Simulation summary

With r2SCAN+rVV10, we obtain for Cl-covered W(110) at a coverage of 4.7 Cl atoms/nm², starting from the clean surface (in-plane supercell area: 0.85 nm2) (remark: from a provisional projection) a mean ICOHP per Cl-W bond, added Cl with 3 W neighbors of -2.21 eV and an average covalent bond order ICOBI between Cl and W for newly added Cl bonded to 3 W of 0.31.

Calculations on the reaction O-H* + CoCp(CO)2 → O-Co(CO)2* + CpH (CoCp(CO)2 = dicarbonyl(cyclopentadienyl)cobalt) at a full inhibitor layer of bis(dimethylamino)dimethylsilane (bound by SiMe2(NMe2)2 + H* → SiC4H12N* + C2H7N; 0.7 per nm²) on SiOCH model surface of methylated a-SiO<sub>2</sub> (2.8 Si-CH<sub>3</sub>/nm², 1.4 OH/nm²) (1.45 nm² periodic slab model) with r2SCAN+rVV10 (remark: not checked against measurements; one patch of a glass that a learned potential made; the slab may have a lower form) yield a TS energy relative to separated reactants of 1.59 eV, an activation energy E<sub>a</sub> referenced to the adsorbed state of 2.16 eV, an increase in TS energy caused by the inhibitor, relative to the uninhibited surface, each at its best site of 0.48 eV, a reaction energy from the separated reactants to the adsorbed products of 1.12 eV and a reaction energy from the separated reactants to the separated products of 2.19 eV.

Calculations on a vacancy on the silicon sublattice in zinc-blende Si<sub>0.5</sub>Ge<sub>0.5</sub> (F-43m) (an ordered alloy, charge -1, spin 3/2, about Td symmetry, nucleus: Si with 4 Ge at 2.40 to 2.41 Å, 4.76 Å from the atom with the most spin, mean of 12 alike) with HSE06 (remark: the isotropic part lacks core polarization) yield a smallest-magnitude principal value of the ²⁹Si hyperfine tensor of 0.80 MHz, a median-magnitude eigenvalue of A(²⁹Si) of 1.05 MHz and a largest-magnitude principal value of the ²⁹Si hyperfine tensor of 1.15 MHz.

Calculations on a (111) superlattice composed of the perovskites SrTiO<sub>3</sub> and SrHfO<sub>3</sub> (period of 3 + 1 cation planes, relaxed to zero stress, P-1, pseudocubic frame with a ≤ b ≤ c) with LDA (remark: not checked against measurements) yield a unit-cell edge length a of 3.883 angstrom, a cell length b of 3.886 angstrom, a c of 3.937 angstrom, a volume per formula unit of 59.41 Å³, an average bond angle at the anions bridging octahedra of 166.8 degrees and a largest departure of a unit-cell angle from 90° of 0.2 degrees.

Calculations on an O atom (bonded to C, and to Al of the surface) of intact adsorbed acetic acid on clean α-Al<sub>2</sub>O<sub>3</sub>(0001) (0.73 nm⁻² coverage) with r2SCAN ΔSCF on r2SCAN+rVV10 geometries (remark: not checked against measurements; at best metastable, as a reacted form is lower) yield an initial-state O 1s chemical shift referenced to C-bonded O in the free AcOH molecule of 2.32 eV.

With r2SCAN with spin–orbit coupling, we obtain for Nb3Sb (Pm-3n) (r2SCAN structure) a ballistic conductance per unit area across the (001) plane of 0.214 ×10¹⁵ S/m², a ballistic conductance per unit area across the (110) plane of 0.222 ×10¹⁵ S/m² and a ballistic conductance per unit area across the (111) plane of 0.230 ×10¹⁵ S/m².

Calculations on titanium-doped tetragonal-phase HfO<sub>2</sub> (P42/nmc), doping level 9.38% of cation sites (0 GPa, Hf<sub>29</sub>Ti<sub>3</sub>O<sub>64</sub> quasirandom supercell, single configuration) with PBEsol (remark: the same calculation in r2SCAN+rVV10 missed its lab check; the tetragonal cell is distorted, and is tetragonal only on average; the cell is held, and may deform if free; linear only in small fields) yield a one third of the trace of the static dielectric tensor at fixed strain of 48.0, a lowest principal static κ at fixed strain of 19.7, an intermediate principal component of the static permittivity tensor (clamped) of 55.3 and an ε<sub>max</sub>^S (static, largest principal value) of 68.8.

With PW6B95-D3(BJ) on a saddle from the learned potential OrbMol-v2, we obtain for the gas-phase oxidative addition Ir(MeCp) + H2 → IrH2(MeCp) (remark: not checked against measurements; DFT didn't confirm this saddle; strong spin-orbit coupling is left out) a transition-state electronic energy relative to the separated reactants (triplet path) of -0.5 kJ/mol.